DFT results

When CoCuAl (I4mm) (+1.5% uniaxial strain along [100]) is calculated with WC, the density of states within about 0.2 eV of the Fermi energy is 0.477 states/eV per atom and the ⟨vF⟩ is 3.896 10⁵ m/s.
We ran PET-OMat-S (machine-learned potential) on TaMo3Rh2Co2 (Fmm2) and found that its ΔEf is -0.12 eV per atom.
We ran DFT-r2SCAN on CuNiO2 (C2/c) and found that its density of states within about 0.2 eV of the Fermi energy is 0.323 states/eV per atom, its spin polarization near the Fermi level is 95.81 % and its largest local spin magnetic moment μ_spin is 1.049 Bohr magnetons.
When Ti8SiC3 (R-3m) (+1.2% biaxial strain in the (10-10) plane) is calculated with DFT-PBEsol, the density of states within about 0.4 eV of the Fermi energy is 0.715 states/eV per atom, the strain energy is 2.511 meV per atom and the mean in-plane stress (negative in compression) is 2.414 GPa.
We ran WC on V2Pd3Au3 (Fmmm) and found that its total magnetic moment per atom is 0.65 μB/atom.
When Zr3Ir2PdAl3 (P-62m) (constrained to the Zr3Co2PdAl3 lattice) is calculated with WC, the density of states within about 0.2 eV of the Fermi energy is 0.404 states/eV per atom.
We ran OFR2 on V3Cr3Ge2 (R32) (under biaxial strain of +0.8% in the (0001) plane) and found that its density of states within about 0.2 eV of the Fermi energy is 0.510 states/eV per atom.
When Tl2CuMnCl6 (C2/m) (moments aligned ↑↑↓) is calculated with HSE12, the largest local spin magnetic moment μ_spin is 4.339 Bohr magnetons.
We ran rev-vdW-DF2 on NbWMo2Te8 (Pmm2) and found that its density of states within about 0.4 eV of the Fermi energy is 0.374 states/eV per atom.
We ran DFT-PBEsol on Cu2Ag (P6_3/mmc) and found that its ΔEf is 0.18 eV per atom.
We ran DFT-HSE06 on MnPd8 (I4/mmm) (-1.5% biaxial (110) strain at constant perpendicular cell length) and found that its total magnetic moment per atom is 0.81 μB/atom.
When V3Pd2Pt (P4/mmm) is calculated with DFT-HSE06, the density of states within about 0.2 eV of the Fermi energy is 0.525 states/eV per atom, the shear modulus (VRH average) is 115.3 GPa, the VRH-averaged elastic modulus E is 297.8 GPa, the C11 is 494.6 GPa, the C12 is 89.42 GPa and the C13 is 141.5 GPa.
We ran GAM on FeRu2 (I4/mmm) and found that its density of states within about 0.4 eV of the Fermi energy is 1.094 states/eV per atom and its largest local spin magnetic moment μ_spin is 2.982 Bohr magnetons.
When MgSnO3 (Cmcm) is calculated with SevenNet-0 (machine-learned potential), the V/N is 11.3 Å³/atom.
We ran MS0 on Mo2GaC (P-6m2) (sheared by +1.5% between the [1-100] and [11-20] axes) and found that its ⟨vF⟩ is 3.816 10⁵ m/s.
We ran DFT-PBEsol on Ca6IrO (P-31m) and found that its ΔEf is -0.68 eV per atom.